PBE0-D3(BJ)//ωB97X-D3(BJ) run on gas-phase DI process e⁻ + RhBr(CO)3 → 2e⁻ + RhBr(CO)2⁺ + CO (remark: not checked against measurements) finished: minimum energy thermochemically required for the reaction at 0 K = 10.56 eV
PBE0-D3(BJ)//ωB97X-D3(BJ) run on gas-phase dissociative ionization e⁻ + Ti(NH2)(NMe2) → Ti(NH2) + NMe2⁺ + 2 e⁻ (remark: not checked against measurements; a structure keeps a stray imaginary mode; a ground state's spin is unsure; the ion is taken intact, though it has a lower isomer) finished: minimum energy thermochemically required for the reaction at 0 K = 12.12 eV
ωB97M-V//ωB97X-D3(BJ) run on gas-phase dissociative ionization e⁻ + TiCl4(PMe3) → TiCl4⁺ + PMe3 + 2 e⁻ (remark: not checked against measurements) finished: minimum energy thermochemically required for the reaction at 0 K = 12.14 eV
r2SCAN-D4//ωB97X-D3(BJ) run on gas-phase dissociative electron attachment e⁻ + SnF4(PMe3) → SnF3(PMe3)⁻ (as loosely held pieces) + F (remark: not checked against measurements) finished: minimum energy thermochemically required for the reaction at 0 K = 1.57 eV
PBE0-D3(BJ)//ωB97X-D3(BJ) run on electron-attachment-induced CO loss from gas-phase AlH3(CO) giving AlH3⁻ (remark: not checked against measurements) finished: minimum energy thermochemically required for the reaction at 0 K = 0.03 eV
B2GP-PLYP-D3(BJ)//ωB97X-D3(BJ) run on gas-phase dissociative electron attachment e⁻ + GaMe(hfac) → Ga(hfac)⁻ + CH3, hfac: hexafluoroacetylacetonato (remark: not checked against measurements) finished: minimum energy thermochemically required for the reaction at 0 K = -0.41 eV
r2SCAN-D4//ωB97X-D3(BJ) run on the gas-phase dissociative ionization e⁻ + AlHBr → AlBr⁺ + H + 2 e⁻ (remark: not checked against measurements) finished: minimum energy thermochemically required for the reaction at 0 K = 10.56 eV
B2GP-PLYP-D3(BJ)//ωB97X-D3(BJ) run on gas-phase dissociative ionization e⁻ + Ru(C6H6)(cod) → Ru(C6H6) + cod⁺ + 2 e⁻, cod: 1,5-cyclooctadiene (remark: not checked against measurements; the double hybrid and the other functionals disagree) finished: minimum energy thermochemically required for the reaction at 0 K = 12.70 eV
B2GP-PLYP-D3(BJ)//ωB97X-D3(BJ) run on gas-phase dissociative ionization e⁻ + BH2(OEt) → BH(OEt) + H⁺ + 2 e⁻ (remark: not checked against measurements) finished: minimum energy thermochemically required for the reaction at 0 K = 17.93 eV
B2GP-PLYP-D3(BJ)//ωB97X-D3(BJ) run on Cl atom elimination from TiCl3(OSiH3) upon gas-phase electron capture to leave the TiCl2(OSiH3)⁻ anion (remark: not checked against measurements) finished: minimum energy thermochemically required for the reaction at 0 K = 2.53 eV
r2SCAN-D4//ωB97X-D3(BJ) run on gas-phase dissociative electron attachment e⁻ + Ti(NMe2)2(OH) → Ti(NMe2)(OH) + NMe2⁻ (remark: not checked against measurements) finished: minimum energy thermochemically required for the reaction at 0 K = 3.05 eV
B2GP-PLYP-D3(BJ)//ωB97X-D3(BJ) run on gas-phase dissociative ionization e⁻ + GaCl(OEt) → GaCl + OEt⁺ (rearranged) + 2 e⁻ (remark: not checked against measurements) finished: minimum energy thermochemically required for the reaction at 0 K = 7.83 eV
r2SCAN-D4//ωB97X-D3(BJ) run on gas-phase reaction e + RhF2(OH) → OH⁺ + RhF2 + 2e (remark: not checked against measurements) finished: minimum energy thermochemically required for the reaction at 0 K = 15.48 eV
B2GP-PLYP-D3(BJ)//ωB97X-D3(BJ) run on gas-phase dissociative ionization e⁻ + Rh(CNMe) → Rh⁺ + CNMe + 2 e⁻, CNMe: methyl isocyanide (remark: not checked against measurements; an atom's spin-orbit lowering may be too small) finished: minimum energy thermochemically required for the reaction at 0 K = 9.71 eV
PBE0-D3(BJ)//ωB97X-D3(BJ) run on the gas-phase dissociative ionization e⁻ + TaCl4(NHMe) → TaCl3(NHMe) + Cl⁺ + 2 e⁻ (remark: not checked against measurements) finished: minimum energy thermochemically required for the reaction at 0 K = 16.81 eV
ωB97M-V//ωB97X-D3(BJ) run on gas-phase ion-pair formation e⁻ + SiH3(vinyl) → SiH2(vinyl)⁺ + H⁻ + e⁻ (remark: not checked against measurements) finished: minimum energy thermochemically required for the reaction at 0 K = 10.12 eV
PBE0-D3(BJ)//ωB97X-D3(BJ) run on gas-phase dissociative electron attachment e⁻ + GaMe3(PMe3) → GaMe2(PMe3)⁻ + CH3 (remark: not checked against measurements) finished: minimum energy thermochemically required for the reaction at 0 K = 2.79 eV
B2GP-PLYP-D3(BJ)//ωB97X-D3(BJ) run on the gas-phase dissociative electron attachment e⁻ + P(vinyl) → P⁻ + C2H3 (remark: not checked against measurements) finished: minimum energy thermochemically required for the reaction at 0 K = 2.89 eV
r2SCAN-D4//ωB97X-D3(BJ) run on the gas-phase ion-pair formation e⁻ + Ti(NMe2)4 → Ti(NMe2)3⁺ + NMe2⁻ + e⁻ (remark: not checked against measurements) finished: minimum energy thermochemically required for the reaction at 0 K = 8.33 eV
PBE0-D3(BJ)//ωB97X-D3(BJ) run on the gas-phase dissociative electron attachment e⁻ + MoOS → MoO + S⁻ (remark: not checked against measurements) finished: minimum energy thermochemically required for the reaction at 0 K = 2.61 eV
ωB97M-V//ωB97X-D3(BJ) run on BH2⁻ + PH3⁺ ion-pair channel of gas-phase BH2(PH3) under electron impact (remark: not checked against measurements; a ground state's spin is unsure) finished: minimum energy thermochemically required for the reaction at 0 K = 11.06 eV
PBE0-D3(BJ)//ωB97X-D3(BJ) run on gas-phase dissociative ionization e⁻ + Si(NMe2)2(OEt) → Si(NMe2)(OEt)⁺ + NMe2 + 2 e⁻ (remark: not checked against measurements) finished: minimum energy thermochemically required for the reaction at 0 K = 9.71 eV
PBE0-D3(BJ)//ωB97X-D3(BJ) run on gas-phase dissociative ionization e⁻ + Hf(NH2)(NMe2) → Hf(NMe2) + NH2⁺ + 2 e⁻ (remark: not checked against measurements) finished: minimum energy thermochemically required for the reaction at 0 K = 15.43 eV
B2GP-PLYP-D3(BJ)//ωB97X-D3(BJ) run on gas-phase DI channel e⁻ + IrOBr3 → 2e⁻ + IrBr3⁺ + O (remark: not checked against measurements; a ground state's spin is unsure) finished: minimum energy thermochemically required for the reaction at 0 K = 13.34 eV